| compound | case | method | remark | island binding energy per atom with respect to well-separated adatoms (> 0 if bound) [eV] | ΔE for detaching one adatom to infinite separation on the surface [eV] | per-atom energy with the bulk metal as zero [eV] | E$_{b}$/n relative to isolated gas-phase atoms (positive = bound) [eV] |
|---|---|---|---|---|---|---|---|
| cluster of 2 Pd atoms on the clean β-Si$_{3}$N$_{4}$(0001) surface | putative global minimum, unreacted with the surface | DFT (PBEsol) | the same calculation in r2SCAN+rVV10 missed its lab check; the surface is metastable, as it has a lower form | -0.05 | -0.11 | -0.02 | 4.46 |